Formula	System	Functional	r(Y–C) for the bond being broken [Å]	MBO(Y–C) for the breaking bond	r(H–O) for the bond being broken [Å]	MBO(H–O) for the breaking bond	Length of the forming Y–O bond [Å]	Mayer bond order of the forming Y-O bond
the transition state of the gas-phase protolysis YCp3 + CH3OH → Y(CH3O)Cp2 + CpH	singlet path	ωB97X-D3(BJ)	2.74	0.60	1.35	0.30	2.19	0.54